Calculated properties

underdense amorphous InGaZnO4 of density 5.24 g/cm³, Zn atom (bonded to 4 O; 3.47 Å from the defect) at an O vacancy holding one H (charge -1; as H on metal; the missing O was bonded to 1 In, 1 Ga and 1 Zn; nearest metals In at 1.5 Å, Ga at 1.7 Å, Zn at 1.9 Å, Zn at 3.4 Å and Zn at 3.4 Å) | HSE06 on r2SCAN geometries (remark: such values missed their lab check; a learned potential made the glass; metals trap two of the electrons, and in HSE06 such forms are almost never as stable as charge +1) | ⁶⁷Zn quadrupole coupling C_Q (eQV_zz/h) 20.8 MHz